Computed values

| Compound | Symmetry | Theory | Remark | Result |
|---|---|---|---|---|
| AuCs2F6K | No. 225 | HSE06 | doubtful: a missing or small moment may come from starting with too little spin, or none | lowest Γ-point phonon frequency excluding acoustic modes (imaginary reported as negative) -2276 cm-1 |
| Al2FeSi | No. 194 | SevenNet-l3i5 (machine-learned potential) | without LO-TO splitting | top zone-centre optical mode 375 cm-1 |